With BLYP, we obtain for CsCl-type RuTi a density of states within about 0.2 eV of the Fermi energy of 0.295 states/eV per atom and a mean Fermi speed of 6.555 10⁵ m/s.
With TASK, we obtain for Ta12RhAuSb2 in Pmm2 a density of states within about 0.4 eV of the Fermi energy of 0.689 states/eV per atom.
Calculations on AlC2Fe2MgNi4 in I4/mmm with SevenNet-l3i5 (machine-learned potential) yield a polycrystalline transverse sound velocity of 3.184 km/s and a Debye temperature from elastic constants of 478.4 K.
Calculations on a (11-20)-oriented Cd4HgS4Se surface in R3m (4.2 Å thin film) with HSE06 hybrid DFT yield an average nearest-neighbor distance ⟨d_NN⟩ of 2.471 Å, a film thickness measured between the outermost atomic centers of 2.757 Å and a shortest interatomic distance of 2.450 Å.
With r²SCAN+D3(BJ)-ATM, we obtain for Se at the Bi position in BiCsNaTl in R3m (1 of 8 replaced) a net spin magnetization integrated over the cell of 1 μ_B and a highest spin moment of any atom of 0.115 μ_B.
Calculations on BaS3Sr2 in C2/c with r²SCAN+D3(BJ)+SOC yield a calculated bandgap energy of 2.70 eV.
Calculations on AgBiSn in R-3m with DFT (PBEsol) yield a density of states within about 0.2 eV of the Fermi energy of 0.308 states/eV per atom, a G_H of 14.73 GPa, a Hill Young's modulus E_H of 39.74 GPa, a c11 of 58.55 GPa, a c12 of 35.79 GPa and a c13 of 35.33 GPa.
With DFT (PBEsol), we obtain for a (11-20)-oriented CTaTiZn surface in R3m (6.1 Å thin film) a surface energy σ of 2.53 J m⁻².
With PET-OMAD-S (machine-learned potential), we obtain for PdTaTe2 in P21/c (remark: doubtful: it includes the strain energy of another functional's geometry) a formation enthalpy of -0.36 eV per atom.
With DFT (PBEsol), we obtain for a neutral Nb-on-Ta antisite defect in Mn3Nb2Ta in P4/mmm (relative to the pure elements, supercell of 24 atoms) a formation energy of 0.25 eV.
Calculations on MgRu2Sc3 in P4/mmm with rMS-RPBEl yield a density of states within about 0.4 eV of the Fermi energy of 0.562 states/eV per atom.
With r²SCAN+rVV10, we obtain for Hg at the In position in cubic elpasolite Cl6Cs2InK (1 of 4 replaced) a net spin magnetization integrated over the cell of 1 μ_B and a highest spin moment of any atom of 0.157 μ_B.
With r2SCAN meta-GGA, we obtain for a (001)-oriented AlAu2Pd2 surface in I4/mmm (9.0 Å thin film) a density of states within about 0.2 eV of the Fermi energy of 0.278 states/eV per atom.
With HISS, we obtain for a (001)-oriented RuSeTe surface in P213 (9.2 Å thin film) (remark: doubtful: it includes the strain energy of another functional's geometry) a surface energy σ of 1.01 J m⁻².
With DFT (PBEsol), we obtain for Hg at the Al position in AlMoNbTi in P4mm (1 of 8 replaced) a density of states within about 0.4 eV of the Fermi energy of 0.597 states/eV per atom.
With HSE06 hybrid DFT, we obtain for a (001) film of Ga2NbV2 (approximately 10 Å in thickness, {110}-oriented in the parent tetragonal frame, tungsten in place of the outermost vanadium) (remark: doubtful: the cells may be in different spin or electronic states, so their differences needn't come from the stated change) a workfunction of 4.48 eV.